DFT results

Calculations on monoclinic lithium vanadium disulfide (space group #12) with an independent-particle absorption spectrum (r²SCAN+rVV10, shifted to HSE06's gap) yield a photovoltaic efficiency limit for an absorber thickness of 30 nm of 14.3 %, a computed optical absorption edge minus bandgap of 0.19 eV, a birefringence Δn at 589 nm of 1.430 and an index of refraction at 589 nm of 3.88.
Calculations on triclinic LuCuO3 (space group #2) with an independent-particle absorption spectrum (r²SCAN+U+rVV10) yield a photovoltaic efficiency limit for an absorber thickness of 30 nm of 3.9 %.